First-principles data

[HSE03] NbP2 (C2/m), +3% biaxial strain in the (001) plane: strain energy = 28.59 meV atom⁻¹, direction-averaged in-plane stress σ_ip (positive for tension) = 8.650 GPa
[r2SCAN] In5GaP4Sb2 (Pmm2, orthorhombic), +1.6% biaxial strain in the (010) plane, other dimensions held: strain energy = 5.979 meV atom⁻¹, direction-averaged in-plane stress σ_ip (positive for tension) = 2.078 GPa
[PBEsol] AuIn2 (Pnma, orthorhombic), +1% biaxial strain in the (010) plane: strain energy = 1.156 meV atom⁻¹, direction-averaged in-plane stress σ_ip (positive for tension) = 0.776 GPa
[MACE-MPA-0 (machine-learned potential)] PbHfSiO5 (C2/c), +0.75% biaxial strain in the (100) plane: strain energy = 1.407 meV atom⁻¹, direction-averaged in-plane stress σ_ip (positive for tension) = 2.102 GPa
[PBEsol] N-niobium pentoxide, -3.6% biaxial strain in the (001) plane, other dimensions held (remark: doubtful: the cell isn't fully relaxed): strain energy = 44.47 meV atom⁻¹, direction-averaged in-plane stress σ_ip (positive for tension) = -13.73 GPa
[SevenNet-0 (machine-learned potential)] BaIrF6 (R-3m), -1.5% uniaxial strain along [11-20]: strain energy = 0.276 meV atom⁻¹, axial stress under uniaxial loading (tensile positive) = -0.374 GPa
[SG4] Ag2ZnSnS3Te (Cm, monoclinic), +4.5% shear strain between [100] and [010]: strain energy = 1.173 meV atom⁻¹, shear stress = 0.347 GPa
[SevenNet-0 (machine-learned potential)] CuMnO2 (P-1, triclinic), +2% biaxial strain in the (001) plane, other dimensions held: strain energy = 5.173 meV atom⁻¹, direction-averaged in-plane stress σ_ip (positive for tension) = 3.217 GPa
[PET-OMat-S+D3(BJ) (machine-learned potential)] GaAl2As3 (P3m1), +1.2% biaxial strain in the (0001) plane: strain energy = 3.288 meV atom⁻¹, direction-averaged in-plane stress σ_ip (positive for tension) = 1.863 GPa
[r2SCAN] BaCoZnAl (R3m, rhombohedral), +4.5% biaxial strain in the (11-20) plane, other dimensions held (remark: doubtful): strain energy = 33.90 meV atom⁻¹
[MEAM (force field)] tetrataenite (NiFe), +1.5% uniaxial strain along [110]: strain energy = 0.665 meV atom⁻¹, axial stress under uniaxial loading (tensile positive) = 1.243 GPa
[MACE-MPA-0 (machine-learned potential)] ordered Sn0.2Ge0.8Se (C2/m, monoclinic), +0.5% uniaxial strain along [100]: strain energy = 0.080 meV atom⁻¹, axial stress under uniaxial loading (tensile positive) = 0.220 GPa
[r²SCAN+D3(BJ)] zincblende indium nitride, +6.75% shear strain between [110] and [001]: strain energy = 18.50 meV atom⁻¹, shear stress = 5.711 GPa
[PET-MAD-S 1.6 (machine-learned potential)] TaRh2Al (P4/mmm, tetragonal), -1% uniaxial strain along [110]: strain energy = 0.890 meV atom⁻¹, axial stress under uniaxial loading (tensile positive) = -1.972 GPa
[vdW-DF3-opt2] CsCl-type iron monosilicide, +0.5% biaxial strain in the (111) plane: strain energy = 0.589 meV atom⁻¹, direction-averaged in-plane stress σ_ip (positive for tension) = 1.859 GPa
[r²SCAN+D3(BJ)] α-arsenic telluride (C2/m, monoclinic), -2.4% biaxial strain in the (100) plane: strain energy = 9.484 meV atom⁻¹, direction-averaged in-plane stress σ_ip (positive for tension) = -2.227 GPa